First-principles data

* monoclinic ordered InP0.5As0.25Sb0.25 (space group Cm): WC (remark: doubtful: it includes the strain energy of another functional's geometry) enthalpy of formation -0.14 eV atom⁻¹
* rhombohedral ordered In0.5Ga0.5N (space group R-3m): LDA (remark: doubtful: it includes the strain energy of another functional's geometry) enthalpy of formation -0.30 eV atom⁻¹
* trigonal ordered Sb2Se0.5S0.5 (space group P-3m1): PBE+D3 (remark: doubtful: it includes the strain energy of another functional's geometry) enthalpy of formation -0.10 eV atom⁻¹
* hexagonal ordered Ta0.5Nb0.5Co3 (space group P-6m2): r²SCAN enthalpy of formation -0.04 eV atom⁻¹
* orthorhombic AlYLa2O6 (space group Amm2): PBE (remark: doubtful: it includes the strain energy of another functional's geometry) enthalpy of formation -3.27 eV atom⁻¹
* rhombohedral La2Se3 (space group R-3m): PET-OMat-S+D3(BJ) (machine-learned potential) enthalpy of formation -1.89 eV atom⁻¹; vs experiment: La2Se3 (I-43d): formation enthalpy -933.5 kJ/mol
* GaB2Al3P6 (space group P31m): PBEsol+D3(BJ) (remark: doubtful: it includes the strain energy of another functional's geometry) enthalpy of formation -0.29 eV atom⁻¹
* orthorhombic SiO2 (space group Fddd): r²SCAN (remark: doubtful: it includes the strain energy of another functional's geometry) enthalpy of formation -3.04 eV atom⁻¹; vs experiment: SiO2 (α quartz, P3121): formation enthalpy -911 kJ/mol (298.15 K)
* monoclinic ordered MgS0.25Se0.75 (space group Cm), Cm configuration, 46% heteroatomic pairs: PBEsol enthalpy of formation -1.27 eV atom⁻¹
* rhombohedral Cu4SrCTe (space group R3m): PBE enthalpy of formation 0.17 eV atom⁻¹
* Ge3Hf3N8 (space group R-3m): PET-OMAD-S+D3(BJ) (machine-learned potential) enthalpy of formation -0.93 eV atom⁻¹
* orthorhombic InRbSe (space group Cmcm): MACE-MPA-0 (machine-learned potential) enthalpy of formation -0.49 eV atom⁻¹
* LaZrNO2 (space group Pmma): PBE enthalpy of formation -2.62 eV atom⁻¹
* TiTa2Nb2N5 (space group I4/mmm): PBEsol+SOC (remark: doubtful: it includes the strain energy of another functional's geometry) enthalpy of formation -1.28 eV atom⁻¹
* Pb4C3Ge (space group Cm): SevenNet-0 (machine-learned potential) enthalpy of formation 0.69 eV atom⁻¹
* cubic Cu3Ir (space group Fm-3m): PET-OMat-S (machine-learned potential) enthalpy of formation 0.18 eV atom⁻¹
* trigonal GeBi2Ga2S7 (space group P-3m1): LDA (remark: doubtful: it includes the strain energy of another functional's geometry) enthalpy of formation -0.44 eV atom⁻¹
* GeS (space group P63/mmc): optB88-vdW (remark: doubtful: it includes the strain energy of another functional's geometry) enthalpy of formation -0.29 eV atom⁻¹; vs experiment: GeS (orthorhombic, Pnma): formation enthalpy -69 kJ/mol, or -0.358 eV/atom
* tetragonal Zr2Sr3O7 (space group I4/mmm): r²SCAN enthalpy of formation -3.46 eV atom⁻¹
* NbWSe3Te (space group P3m1): LAK (remark: doubtful: it includes the strain energy of another functional's geometry) enthalpy of formation -0.54 eV atom⁻¹
* monoclinic Mn2YO4 (space group C2/c): r2SCAN+rVV10 (remark: not the ground state; doubtful: it includes the strain energy of another functional's geometry) enthalpy of formation -2.67 eV atom⁻¹
* orthorhombic ordered Mg0.75Zn0.25O (space group Pmm2): vdW-DF-cx enthalpy of formation -2.51 eV atom⁻¹
* tetragonal GaSbP2 (space group P-4m2): optB88-vdW enthalpy of formation 0.14 eV atom⁻¹
* CsCuMoS4 (space group F-43m): r²SCAN enthalpy of formation -0.72 eV atom⁻¹